DFT results

formula & symmetry & theory & result & measured \\
\hline
Ni2RuSe6 & Pca21 & r²SCAN & energy of formation -0.39 eV per atom & - \\
Na2SrTa2O7 & I4/mmm & r²SCAN+rVV10 & density 6.46 g/cm³; energy above competing phases 26 meV/atom; cohesive energy 6.39 eV/atom & - \\
CsGeBr2F & Cm & r²SCAN & volume 33.1 Å³ per atom & - \\
Ti2InB2 & P-6m2 & GGA-PBE & density 5.91 g/cm³; energy above competing phases -35 meV/atom; cohesive energy 5.81 eV/atom; states at Fermi level 0.29 per eV per atom & - \\
Li2MnSiO4 & P21 & r²SCAN+U & theoretical least direct gap 3.83 eV & - \\
CaBeC & Pnma & r²SCAN & net moment 0.00 μB per atom & - \\
LiNbI2Br4 & C2/m & HSEsol & net moment 0.00 μB per atom & - \\
UFeAl & P-62m & r²SCAN & energy of formation -0.10 eV per atom & formation enthalpy -74.1 kJ/mol (high-temperature calorimetry) \\
TaOsSi & Pnma & r²SCAN & density 14.95 g/cm³; energy above competing phases -136 meV/atom; cohesive energy 7.52 eV/atom; states at Fermi level 0.57 per eV per atom & - \\
Zr3Pd4Bi4 & Cm & GGA-PBE & density 9.33 g/cm³; energy above competing phases 9 meV/atom; cohesive energy 4.49 eV/atom & - \\
CsCu2Br3 & Cmcm & HSEsol & energy of formation -1.01 eV per atom & - \\
USeS & Immm & r²SCAN & energy of formation -1.68 eV per atom & - \\